DFT results

Task: estimate the HSE06 result for interstitial H near the interface of Si3N4 on the polar faces of GaN (inside the a-Si3N4 film, 4.7 Å from its boundary with nitrogen-face GaN(000-1) (interface no. 2), bonding partners 1 N at net charge +1, 1 Si at net charge -1) (remark: one site in one model; shallow levels aren't counted).
Answer: thermodynamically stable charge state for EF at the GaN valence band maximum 1 e and charge state with the lowest formation energy for EF at the CBM of GaN -1 e